MACE-MPA-0 (machine-learned potential) gives Ba5In (No. 123) a formation enthalpy of -0.1 eV per atom.